crystal & method & remark & result \\
\hline
NaTa0.25Sb0.75O3/lead titanate grown on CaTiO3(001) & a dielectric-dependent hybrid with spin–orbit coupling & this method failed a lab check: barrier for electrons & electron barrier from the first layer into the second -0.387 eV \\
PbTi0.25Ge0.75O3/calcium stannate grown on SrTiO3(001) & a dielectric-dependent hybrid with spin–orbit coupling & this method failed a lab check: barrier for electrons & electron barrier from the first layer into the second 0.873 eV \\
GaAs0.0625Sb0.9375/In0.75Ga0.25As grown on InP(001) & HSE06 with spin–orbit coupling & - & electron barrier from the first layer into the second -0.958 eV; hole barrier from the first layer into the second 0.719 eV; computed first layer's gap 0.688 eV; computed second layer's gap 0.448 eV \\
indium arsenide/Al0.625Ga0.375As0.5Sb0.5 grown on InP(110) & HSE06 with spin–orbit coupling & - & electron barrier from the first layer into the second 1.07 eV; hole barrier from the first layer into the second 0.0808 eV; computed first layer's gap 0.375 eV; computed second layer's gap 1.52 eV \\
InAs/In0.3125Al0.6875As0.4375Sb0.5625 on In0.3125Al0.6875As0.4375Sb0.5625(001) & HSE06 with spin–orbit coupling & - & electron barrier from the first layer into the second 1.14 eV; hole barrier from the first layer into the second -0.104 eV; computed first layer's gap 0.302 eV; computed second layer's gap 1.34 eV \\
Ge0.9375Sn0.0625/GaAs0.5Sb0.5 grown on In0.325Ga0.675As(110) & HSE06 with spin–orbit coupling & this method failed a lab check: barrier for electrons & electron barrier from the first layer into the second 0.474 eV \\
indium arsenide/Al0.375Ga0.625As0.125Sb0.875 grown on InP(001) & HSE06 with spin–orbit coupling & - & electron barrier from the first layer into the second 1.13 eV; hole barrier from the first layer into the second -0.469 eV; computed first layer's gap 0.319 eV; computed second layer's gap 0.982 eV \\
GaAs0.0625Sb0.9375/In0.4375Al0.5625As0.5Sb0.5 grown on GaSb(001) & HSE06 with spin–orbit coupling & - & electron barrier from the first layer into the second 0.124 eV; hole barrier from the first layer into the second 0.493 eV; computed first layer's gap 0.500 eV; computed second layer's gap 1.12 eV \\